According to LAK on r2SCAN geometries, an O atom (bonded to 3 Ga; 3.20 Å from the defect) at interstitial H (charge -1; as a hydroxyl; nearest metals Ga at 2.4 Å, Ga at 2.7 Å, Ga at 2.7 Å, Zn at 2.7 Å and Zn at 2.7 Å) in non-crystalline In–Ga–Zn oxide with [In]:[Ga]:[Zn] = 1:3:2 (remark: such values missed their lab check; a learned potential made the glass; metals trap two of the electrons, and in HSE06 such forms are almost never as stable as charge +1; includes a lasting rearrangement of the glass) has a quadrupole coupling C_Q of ¹⁷O of 5.09 MHz.

According to RPBE on rescaled r2SCAN geometries, decohesion between adjacent (10-10) planes in TaN (space group P-62m) (ε-phase, cut across an interplanar spacing of 1.50 Å, one surface exposing both Ta and N, the opposite surface Ta-terminated) (remark: not checked against measurements; may be of another magnetic state) has a rigid work of separation (both faces together, unrelaxed) of 6.12 J/m² and a peak traction (in rigid separation, estimated at r2SCAN's peak opening) of 50.5 GPa.

According to DFT-PBEsol, an anatase TiO2 supercell of 16 formula units with 1 In substituting for Ti and 1 Cl for O (lowest in energy of the configurations tested, no applied stress, space group Pm) (remark: not checked against measurements) has a lowest zone-center optical phonon (48-atom cell, no LO-TO splitting) of 47 cm-1 and a highest zone-center optical phonon (48-atom cell, no LO-TO splitting) of 918 cm-1.

At the LAK on r2SCAN geometries level, a Zn atom (bonded to 3 O; to 4 O without the defect; 2.24 Å from the defect) at an O vacancy (charge +2; the missing O was bonded to 4 Zn; nearest metals Zn at 2.2 Å, Zn at 2.2 Å, Zn at 2.3 Å, Zn at 2.6 Å and In at 2.9 Å) in amorphous In-Zn mixed oxide with a molar In-to-Zn ratio of 1:5 (remark: such values missed their lab check; a learned potential made the glass) shows a quadrupole coupling C_Q of ⁶⁷Zn of 45.8 MHz.

At the ωB97M-V/C-PCM//B3LYP-D4 level, scission of the Si-O bond of Si(C2H5)(CH3)2-OSiH3 by water in aqueous medium, with Si(C2H5)(CH3)2-OSiH3 a cluster model of a silylated oxide or low-k film (microsolvated by 3 additional waters, in pure water, direct adduct-free channel) (remark: this method missed its lab check; the change with temperature is unreliable) shows a log10 of the Eyring rate per bond in s⁻¹ (80 °C, in pure water) of -11.7 and a log10 of the Eyring rate per bond in s⁻¹ (160 °C, in pure water) of -8.4.

At the RPBE//rev-vdW-DF2 level, Al(CH3CH(CH2)CH3)3 adsorbed on Al-terminated RuAl(100) precovered with 1.9 CH3CH(CH2)CH3 per nm² (1.61 nm² of surface per periodic cell) (remark: the same calculation in rev-vdW-DF2 missed its lab check on clean surfaces) shows an adsorption energy (negative if bound) of 1.12 eV and a change in adsorption energy from the clean surface (positive if weaker) of 0.92 eV.

According to r2SCAN+rVV10, a shorted MIM capacitor with a monoclinic (P21/c) Hf0.5Zr0.5O2(001) dielectric and Ir(110) electrodes (8 cation planes thick, ordered alloy, clamped to the polar phase's lattice, twofold axis a along the polar phase's long axis, fcc Ir strained to fit the film, abrupt single-domain model, at the narrower of its two interfaces) (remark: not checked against measurements) has an areal density of contacts from the film's O to the electrode's Ir of 6.3 per nm², a shortest length of contacts from the film's O to the electrode's Ir of 1.93 Å, a mean length of contacts from the film's O to the electrode's Ir of 2.02 Å, an areal density of contacts from the film's Hf to the electrode's Ir of 11.4 per nm², a shortest length of contacts from the film's Hf to the electrode's Ir of 2.82 Å and a mean length of contacts from the film's Hf to the electrode's Ir of 3.23 Å.

At the DFT-HSE06 level, a Si dangling bond (backed by one Ge, one O and one Si) with added Cl near the interface of SiO2 on Si0.5Ge0.5(001) strained to Si (within Si0.5Ge0.5, 0.7 Å from interface no. 2) (remark: one site in one model; the site was built around H, so may be tight; a lower structure may be missing; not checked against measurements) shows a passivation reaction energy (negative if exothermic) exchanging atoms with Cl2 molecules (Fermi level at mid-gap of Si0.5Ge0.5) of -1.33 eV and a passivation reaction energy (negative if exothermic) from HCl, releasing 1/2 H2 (Fermi level at mid-gap of Si0.5Ge0.5) of -0.35 eV.

According to rev-vdW-DF2, CH3 on the Ru(0001) surface at a 2,4-dimethylpentadienyl precoverage of 1.3 nm⁻² (1.59 nm² cell, dmpd: 2,4-dimethylpentadienyl) (remark: this method missed its lab check on clean surfaces; the clean surface's cell may differ in width) has a change in adsorption energy from the clean surface (positive if weaker) of 0.17 eV.

At the DFT-PBEsol level, polar orthorhombic (Pca21) HfO2 with Sc on 6.25% of the cation sites and compensating vacancies on 1.56% of the O sites ((001) film at +2% biaxial strain, one quasi-random Hf30Sc2O63 cell, uniform polarization reversal with the polar and spacer layers swapping roles) (remark: not checked against measurements) shows a switching barrier of 16.5 meV per formula unit, an energy of the reversed state relative to the start, with the dopants left in place of 7.0 meV per formula unit and a spontaneous polarization (half the charge switched along c) of 43.6 μC/cm².

According to transition-state theory on HSE06-D3(BJ)//r2SCAN+rVV10, the reaction O-SiH3* + H2Se → O-SiH2(SeH)* + H2 (co-reactant's ligand exchange; following O-H* + SiH3(NiPr2) → O-SiH3* + HNiPr2; the grafted Si is bonded to one O of the surface) on hydroxylated α-cristobalite SiO2(101) (single silanols, 4.9 OH/nm²) (calculated in a cell of 1.63 square nanometers) (remark: r2SCAN+rVV10 missed its lab check on barriers) has a log10 of the rate of crossing the barrier in s⁻¹ (from the gas at 1 Torr, per free site, 100 °C) of -15.7, a log10 of the rate of crossing the barrier in s⁻¹ (from the gas at 1 Torr, per free site, 200 °C) of -12.1, a log10 of the rate of crossing the barrier in s⁻¹ (from the gas at 1 Torr, per free site, 300 °C) of -9.8, a log10 of the rate of crossing the barrier in s⁻¹ (from the gas at 1 Torr, per free site, 400 °C) of -8.1, a log10 of the rate constant of crossing the barrier in s⁻¹ (from the adsorbed state, 100 °C) of -11.7 and a log10 of the rate constant of crossing the barrier in s⁻¹ (from the adsorbed state, 200 °C) of -7.0.

At the rev-vdW-DF2 level, a single Ni adatom on bare MgO(100) (remark: the same calculation in r2SCAN+rVV10 missed its lab check on barriers; assumes that the spin changes freely along the path) shows a hopping diffusion barrier in the easiest direction of 0.801 eV.

At the r2SCAN on r2SCAN+rVV10 geometries level, an O atom (bonded to O, and to Ga of the surface) of intact adsorbed O3 on clean In0.5Ga0.5As(110) surface (surface coverage 0.69 nm⁻²) (remark: the alloy is an ordered stand-in; at best metastable, as a reacted form is lower) shows a Bader charge of O (ground state) of -0.56 e.

At the r2SCAN with half a core hole level, an O atom (neighbours Zn at 1.92 Å (which has 3 O), Zn at 1.93 Å (4 O), Zn at 1.97 Å (4 O), Zn at 2.13 Å (5 O); 3.31 Å from the defect) at an O vacancy (charge +2; the missing O was bonded to 1 In and 3 Zn; nearest metals Zn at 2.3 Å, In at 2.4 Å, Zn at 2.8 Å, Zn at 2.9 Å and Zn at 3.0 Å) in amorphous In-Zn mixed oxide with a molar In-to-Zn ratio of 1:2 (remark: such values missed their lab check; a learned potential made the glass) shows a shift of the onset of the O K-edge absorption (relative to the same atom without the defect) of -0.77 eV and a shift of the centroid of the O K-edge absorption (relative to the same atom without the defect) of -0.25 eV.

According to HSE06 on r2SCAN geometries, an In atom (bonded to 6 O; 2.64 Å from the defect) at interstitial H (charge +1; as a hydroxyl; nearest metals In at 2.5 Å, Ga at 2.5 Å, In at 2.6 Å, In at 2.7 Å and Zn at 2.8 Å) in non-crystalline In–Ga–Zn oxide with [In]:[Ga]:[Zn] = 3:1:2 (remark: such values missed their lab check, which had only other elements; a learned potential made the glass) has a quadrupole coupling C_Q of ¹¹⁵In of -313 MHz.

According to DFT-r2SCAN, Rh_Hf in ZrHfO4 (space group Pc) (net magnetization 1 μB (q = 0), 0 μB (q = -1)) (remark: the host also self-traps holes; such barriers missed their lab check, and real ones can be far lower) has a Marcus capture barrier (hole capture at charge -1) of 0.11 eV.

At the G0W0@ωB97X-D3(BJ)//ωB97X-D3(BJ) level, gaseous TeMe(vinyl) (name: methyl(vinyl)tellurium) (remark: not checked against measurements) shows a binding energy of occupied level 2 (counted from the highest, with levels of like energy grouped) of 10.6 eV, a binding energy of occupied level 3 (counted from the highest, with levels of like energy grouped) of 10.8 eV, a binding energy of occupied level 4 (counted from the highest, with levels of like energy grouped) of 11.5 eV, a binding energy of occupied level 5 (counted from the highest, with levels of like energy grouped) of 14.1 eV, a binding energy of occupied level 6 (counted from the highest, with levels of like energy grouped) of 14.8 eV and a binding energy of occupied level 7 (counted from the highest, with levels of like energy grouped) of 14.9 eV.

According to HSE06 ΔSCF on r2SCAN+rVV10 geometries, an F atom (no bond to the surface; accepting 2 H bonds from N) of reacted ClF3 (split into ClF2 (with no bond to the surface) and F (on H)) on AlN(0001) with NH2 (θ = 3/4) and NH3 (θ = 1/4) coadsorbed on separate top-layer Al atoms (surface coverage 1.00 nm⁻²) (remark: not checked against measurements; the slab has an unscreened polarization field; other products may be lower) has a core-level F 1s binding-energy shift (relative to F bonded to Cl in gaseous ClF3, a mean over 3 such atoms) of -6.50 eV.

According to r2SCAN on r2SCAN+rVV10 geometries, a Cl atom (bonded to Si, and to Ir of the surface) of intact adsorbed SiCl2 on Ir(111), with a quarter layer of O in fcc hollows (2×2) (coverage 0.98 per nm²) (remark: a bond of the surface opens) has a Bader charge of Cl (ground state) of -0.58 e, a Bader charge of Cl (with the core hole, counting its charge) of -0.04 e and an adsorbate's gain of Bader electrons with the core hole (which overstates the charge transfer) of 0.66.

According to DFT-r2SCAN, a Zn atom (with a share of the trapped electrons; neighbours O at 1.90 and 2.05 Å; nearest metal Zn at 2.45 Å; 1.75 Å from the defect) at an O vacancy (charge 0; the missing O was bonded to 1 In and 3 Zn; nearest metals Zn at 1.8 Å, Zn at 1.9 Å, In at 2.2 Å, Zn at 2.8 Å and Zn at 3.4 Å) in amorphous In-Zn mixed oxide with a molar In-to-Zn ratio of 1:3 (remark: not checked against measurements; a learned potential made the glass; with the core hole its sign may differ) has an initial-state Zn 1s binding-energy shift (relative to its element's mean in the defect-free film) of 1.23 eV and an initial-state Zn 1s binding-energy shift (relative to the same atom without the defect) of 0.84 eV.

At the DFT-HSE06 level, an O vacancy in amorphous In-Sb oxide (In:Sb = 5:1) (remark: a learned potential made the glass; not checked against measurements; the RPA puts such levels lower in energy; some of its traps are shallow in r2SCAN, and may ionise in a larger cell; leaves out sites that trap nothing; at some sites another trap is over 1 eV lower) shows a standard deviation over sites of the transition level (+2/0) of 0.35 eV, a standard deviation over sites of the transition level (+2/0, after any downhill hop at each charge) of 0.35 eV and a standard deviation over sites of the transition level (+2/0, with both charges kept at one site) of 0.23 eV.

At the r2SCAN on r2SCAN+rVV10 geometries level, the reaction Si-OH + H2S → Si-SH + H2O of one molecule with one Si-OH bond in amorphous SiO2 (OH/Si = 1/6, modeled as Si36O75H6) (lowest identified by screening such bonds) (remark: barely checked against measurements; the glass is a bond-switching model; probably about 0.2 eV too low, to judge by coupled cluster on molecules) shows a transition-state energy (relative to the free gas and the empty glass) of 1.57 eV.

According to DFT-HSE06, a Si atom (bonded to 1 H at 1.48 Å, 1 N at 1.71 Å and 2 Si at 2.32 to 2.33 Å; bonded to the added H; 1.3 Å into the Si from the interface) at interstitial H (charge +1; 0.1 Å into the Si from the interface) in a stack of Si4O5N2/Si(001) stack (remark: one small model of the interface; includes a wider rearrangement of the stack; atoms move off their sites) has an intrinsic-atomic-orbital (IAO) charge of Si (ground state) of 0.58 e.

According to r2SCAN on r2SCAN+rVV10 geometries, an F atom (no bond to the surface; accepting 3 H bonds from N) of reacted HF (split into F (with no bond to the surface) and H (on N)) on GaN(10-10), with one NH2 on each top Ga and one H on each top N (coverage 1.01 per nm²) (remark: other products may be lower) has a Bader charge of F (ground state) of -0.83 e, a Bader charge of F (with the core hole, counting its charge) of -0.02 e and an adsorbate's gain of Bader electrons with the core hole (which overstates the charge transfer) of 0.20.